Simulation summary

## ZrTi2Pd3 in P4/mmm
r2SCAN results
ω_p: 4.73 eV
r.m.s. Fermi speed: 4.17 ×10⁵ m/s
ρ_0λ product: 9.65 ×10⁻¹⁶ Ω m²
min. plasma freq.: 4.60 eV
Drude plasma energy (maximum over directions): 4.98 eV
resistivity–mean free path product along the best axis: 9.64 ×10⁻¹⁶ Ω m²

## orthorhombic Cu₃Au₁₃ in Amm2, no. 38
r2SCAN results
ω_p: 7.13 eV
r.m.s. Fermi speed: 11.0 ×10⁵ m/s
ρ_0λ product: 11.1 ×10⁻¹⁶ Ω m²
min. plasma freq.: 7.11 eV
Drude plasma energy (maximum over directions): 7.16 eV
resistivity–mean free path product along the best axis: 11.0 ×10⁻¹⁶ Ω m²

## cubic TaRu₃ in Pm3̄m, no. 221
r2SCAN results
ω_p: 7.90 eV
r.m.s. Fermi speed: 5.96 ×10⁵ m/s
ρ_0λ product: 4.96 ×10⁻¹⁶ Ω m²

## tetragonal LaMgIrGe₂ in I4̄m2, no. 119
r2SCAN results
ω_p: 3.31 eV
r.m.s. Fermi speed: 4.68 ×10⁵ m/s
ρ_0λ product: 22.0 ×10⁻¹⁶ Ω m²
min. plasma freq.: 3.29 eV
Drude plasma energy (maximum over directions): 3.34 eV
resistivity–mean free path product along the best axis: 21.3 ×10⁻¹⁶ Ω m²

## rhombohedral NiAsO₂ in R3̄m, no. 166
r²SCAN+U results
ω_p: 5.11 eV
r.m.s. Fermi speed: 7.39 ×10⁵ m/s
ρ_0λ product: 15.0 ×10⁻¹⁶ Ω m²
min. plasma freq.: 3.64 eV
Drude plasma energy (maximum over directions): 5.70 eV
resistivity–mean free path product along the best axis: 13.0 ×10⁻¹⁶ Ω m²

## orthorhombic TiCoIrPt in Pmmm, no. 47
r2SCAN results
ω_p: 4.28 eV
r.m.s. Fermi speed: 4.87 ×10⁵ m/s
ρ_0λ product: 13.9 ×10⁻¹⁶ Ω m²
min. plasma freq.: 3.18 eV
Drude plasma energy (maximum over directions): 5.25 eV
resistivity–mean free path product along the best axis: 9.02 ×10⁻¹⁶ Ω m²

## La2In3Sn3 in Pmmm
r2SCAN results
ω_p: 5.43 eV
r.m.s. Fermi speed: 8.38 ×10⁵ m/s
ρ_0λ product: 15.1 ×10⁻¹⁶ Ω m²
min. plasma freq.: 5.28 eV
Drude plasma energy (maximum over directions): 5.55 eV
resistivity–mean free path product along the best axis: 14.3 ×10⁻¹⁶ Ω m²

## rhombohedral Sr₂IrAl in R3m, no. 160
r²SCAN+rVV10 results
ω_p: 3.36 eV
r.m.s. Fermi speed: 4.82 ×10⁵ m/s
ρ_0λ product: 21.9 ×10⁻¹⁶ Ω m²
min. plasma freq.: 2.86 eV
Drude plasma energy (maximum over directions): 3.59 eV
resistivity–mean free path product along the best axis: 20.1 ×10⁻¹⁶ Ω m²

## tetragonal La₂NiAu₃Sn₄ in P4̄m2, no. 115
r2SCAN results
ω_p: 4.34 eV
r.m.s. Fermi speed: 6.09 ×10⁵ m/s
ρ_0λ product: 17.1 ×10⁻¹⁶ Ω m²
min. plasma freq.: 3.25 eV
Drude plasma energy (maximum over directions): 4.79 eV
resistivity–mean free path product along the best axis: 13.9 ×10⁻¹⁶ Ω m²

## monoclinic FeCrTe₄ in P2/m, no. 10
r²SCAN+rVV10 results
ω_p: 2.81 eV
r.m.s. Fermi speed: 4.38 ×10⁵ m/s
ρ_0λ product: 29.0 ×10⁻¹⁶ Ω m²
min. plasma freq.: 1.96 eV
Drude plasma energy (maximum over directions): 3.41 eV
resistivity–mean free path product along the best axis: 19.9 ×10⁻¹⁶ Ω m²

## tetragonal Zr₄AuAs in P4/mcc, no. 124
r2SCAN results
ω_p: 3.20 eV
r.m.s. Fermi speed: 3.37 ×10⁵ m/s
ρ_0λ product: 18.1 ×10⁻¹⁶ Ω m²
min. plasma freq.: 2.59 eV
Drude plasma energy (maximum over directions): 4.16 eV
resistivity–mean free path product along the best axis: 12.9 ×10⁻¹⁶ Ω m²

## La6Si2Te3Se in C2/m
r²SCAN+rVV10 results
ω_p: 3.06 eV
r.m.s. Fermi speed: 5.45 ×10⁵ m/s
ρ_0λ product: 29.5 ×10⁻¹⁶ Ω m²
min. plasma freq.: 2.77 eV
Drude plasma energy (maximum over directions): 3.28 eV
resistivity–mean free path product along the best axis: 26.4 ×10⁻¹⁶ Ω m²

## tetragonal Sr₄Mg₃Al in P4/mmm, no. 123
r2SCAN results
ω_p: 3.80 eV
r.m.s. Fermi speed: 5.10 ×10⁵ m/s
ρ_0λ product: 19.1 ×10⁻¹⁶ Ω m²
min. plasma freq.: 3.44 eV
Drude plasma energy (maximum over directions): 3.96 eV
resistivity–mean free path product along the best axis: 17.5 ×10⁻¹⁶ Ω m²

## orthorhombic LaRhCu in Imma, no. 74
r2SCAN results
ω_p: 3.24 eV
r.m.s. Fermi speed: 4.35 ×10⁵ m/s
ρ_0λ product: 21.2 ×10⁻¹⁶ Ω m²
min. plasma freq.: 3.08 eV
Drude plasma energy (maximum over directions): 3.42 eV
resistivity–mean free path product along the best axis: 20.1 ×10⁻¹⁶ Ω m²

## tetragonal Sr₂Pt₄P₃ in I4̄m2, no. 119
r2SCAN results
ω_p: 2.97 eV
r.m.s. Fermi speed: 3.33 ×10⁵ m/s
ρ_0λ product: 22.2 ×10⁻¹⁶ Ω m²
min. plasma freq.: 1.70 eV
Drude plasma energy (maximum over directions): 3.43 eV
resistivity–mean free path product along the best axis: 16.7 ×10⁻¹⁶ Ω m²

## orthorhombic Y₆Rh₅Pt in Cmmm, no. 65
r2SCAN results
ω_p: 4.31 eV
r.m.s. Fermi speed: 5.62 ×10⁵ m/s
ρ_0λ product: 17.2 ×10⁻¹⁶ Ω m²
min. plasma freq.: 3.70 eV
Drude plasma energy (maximum over directions): 4.65 eV
resistivity–mean free path product along the best axis: 15.7 ×10⁻¹⁶ Ω m²

## tetragonal BaPdZnGa₂ in I4̄m2, no. 119
r2SCAN results
ω_p: 4.44 eV
r.m.s. Fermi speed: 6.53 ×10⁵ m/s
ρ_0λ product: 17.7 ×10⁻¹⁶ Ω m²
min. plasma freq.: 4.29 eV
Drude plasma energy (maximum over directions): 4.51 eV
resistivity–mean free path product along the best axis: 15.6 ×10⁻¹⁶ Ω m²

## orthorhombic CrRh₂Pt₃ in Fddd, no. 70
r2SCAN results
ω_p: 3.71 eV
r.m.s. Fermi speed: 2.57 ×10⁵ m/s
ρ_0λ product: 10.1 ×10⁻¹⁶ Ω m²
min. plasma freq.: 3.09 eV
Drude plasma energy (maximum over directions): 4.54 eV
resistivity–mean free path product along the best axis: 7.40 ×10⁻¹⁶ Ω m²

## Zr2MoGe6 in C222
r2SCAN results
ω_p: 3.59 eV
r.m.s. Fermi speed: 5.94 ×10⁵ m/s
ρ_0λ product: 23.9 ×10⁻¹⁶ Ω m²
min. plasma freq.: 3.42 eV
Drude plasma energy (maximum over directions): 3.73 eV
resistivity–mean free path product along the best axis: 22.8 ×10⁻¹⁶ Ω m²

## cubic Hf₄Rh₇Si₆ in Im3̄m, no. 229
r2SCAN results
ω_p: 2.08 eV
r.m.s. Fermi speed: 2.85 ×10⁵ m/s
ρ_0λ product: 34.3 ×10⁻¹⁶ Ω m²

## tetragonal Ta₆VW in I4/mmm, no. 139
r2SCAN results
ω_p: 4.84 eV
r.m.s. Fermi speed: 4.10 ×10⁵ m/s
ρ_0λ product: 9.59 ×10⁻¹⁶ Ω m²
min. plasma freq.: 4.70 eV
Drude plasma energy (maximum over directions): 5.11 eV
resistivity–mean free path product along the best axis: 9.20 ×10⁻¹⁶ Ω m²

## tetragonal Sc₂MgRh in P4/mmm, no. 123
r2SCAN results
ω_p: 4.18 eV
r.m.s. Fermi speed: 4.45 ×10⁵ m/s
ρ_0λ product: 13.5 ×10⁻¹⁶ Ω m²
min. plasma freq.: 3.40 eV
Drude plasma energy (maximum over directions): 4.51 eV
resistivity–mean free path product along the best axis: 12.2 ×10⁻¹⁶ Ω m²

## Ag7Al3 in C2/m
r2SCAN results
ω_p: 7.52 eV
r.m.s. Fermi speed: 11.6 ×10⁵ m/s
ρ_0λ product: 10.5 ×10⁻¹⁶ Ω m²
min. plasma freq.: 6.92 eV
Drude plasma energy (maximum over directions): 7.84 eV
resistivity–mean free path product along the best axis: 9.84 ×10⁻¹⁶ Ω m²

## orthorhombic PdAl₆ in Cmcm, no. 63
r2SCAN results
ω_p: 6.53 eV
r.m.s. Fermi speed: 8.31 ×10⁵ m/s
ρ_0λ product: 10.3 ×10⁻¹⁶ Ω m²
min. plasma freq.: 5.35 eV
Drude plasma energy (maximum over directions): 7.12 eV
resistivity–mean free path product along the best axis: 8.87 ×10⁻¹⁶ Ω m²